DFT results

formula	symmetry	case	method	result
AlO$_{4}$Sb	Cmmm, no. 65	temperature: 300	r2SCAN	lattice thermal conductivity in its best direction at 300 K by the Boltzmann equation in r2SCAN 58.37 W/(m K); mean lattice thermal conductivity with one isotope of each element at 300 K by the Boltzmann equation in r2SCAN 44.37 W/(m K); share of the heat-carrying phonons' scattering that is by four-phonon collisions at 300 K by the Boltzmann equation in r2SCAN 2.5 %; free path beyond which half of the heat is carried at 300 K by the Boltzmann equation in r2SCAN 72.6 nm; lattice thermal conductivity along a at 300 K by the Boltzmann equation in r2SCAN 27.66 W/(m K); lattice thermal conductivity along b at 300 K by the Boltzmann equation in r2SCAN 45.65 W/(m K)
CoO$_{6}$Sc$_{3}$	R-3, no. 148	-	G0W0@r2SCAN	calculated excess of the least direct gap over the band gap by G0W0, before the exciton 0.00 eV
ordered LaAlTe$_{0.5}$Se$_{2.5}$	Amm2, no. 38	-	r2SCAN+D4	static dielectric constant 27.0
VO(SO4)	P21/c	-	r2SCAN	largest atomic moment 0.71 μB; magnetisation 0.15 T; lead of parallel spins over the best other order 1 meV per magnetic atom
IrLiNb$_{6}$ (100)	Pm-3, no. 200	-	r2SCAN	surface energy 2.31 J/m2
Ti$_{2}$V$_{2}$W$_{2}$Zn	I4/mmm, no. 139	-	LDA	shear modulus 40 GPa; Young's modulus 113 GPa
GeLa$_{2}$Nb$_{2}$O$_{12}$Th	C2/c, no. 15	-	HSE06	calculated band gap 5.32 eV
FIr$_{3}$Li$_{4}$	P6$_{3}$/mmc, no. 194	-	r2SCAN+rVV10	bulk modulus 150 GPa
LiTa3O8	C2/c	-	HSE06	calculated band gap 5.01 eV
Ti2ReOs	Fm-3m	-	PBEsol	net magnetic moment 0.00 μB/atom
B$_{3}$Re$_{2}$ (10-11)	R-3m, no. 166	-	r2SCAN+rVV10	work function 4.94 eV
HfO$_{6}$Sn$_{2}$	Pnnm, no. 58	temperature: 300, grain: 20	r2SCAN	lattice thermal conductivity along c at 300 K by the Boltzmann equation in r2SCAN 39.55 W/(m K)
N$_{4}$OSi$_{4}$ (110)	Pmc2$_{1}$, no. 26	-	r2SCAN	ionization energy 6.19 eV
B$_{3}$NSc$_{3}$ (13-2)	C2/m, no. 12	-	PBEsol	work function 3.39 eV
TiGeO3	R-3	-	r2SCAN	volume 14.5 Å³/atom
As$_{2}$HfS$_{2}$Si$_{2}$	P-3m1, no. 164	temperature: 300	Boltzmann equation in PET-MAD, on a structure that the potential relaxed and DFT didn't	mean lattice thermal conductivity at 300 K by the Boltzmann equation in a learned potential 25.00 W/(m K); lattice thermal conductivity in its best direction at 300 K by the Boltzmann equation in a learned potential 37.18 W/(m K); lattice thermal conductivity in its worst direction at 300 K by the Boltzmann equation in a learned potential 0.64 W/(m K); ratio of the best direction's lattice thermal conductivity to the worst's at 300 K by the Boltzmann equation in a learned potential 57.98; mean lattice thermal conductivity with one isotope of each element at 300 K by the Boltzmann equation in a learned potential 25.35 W/(m K); mean width of the phonons, as a share of their frequency, at 300 K by the Boltzmann equation in a learned potential 1.10 %